Simulation summary

According to DFT-HSE06, tetragonal TlIF4 (I4/mcm, #140) has a static dielectric constant ε0 of 13.4. According to DFT-r2SCAN, orthorhombic Li2HPO4 (Pmn21, #31) has a static dielectric constant ε0 of 5.0. At the DFT-r2SCAN level, tetragonal Y2SrSi3O10 (P4/mmm, #123) shows a static dielectric constant ε0 of 25.8. According to r²SCAN+rVV10, tetragonal AuKSe2 (P4/mbm, #127) has a static dielectric constant ε0 of 9.9.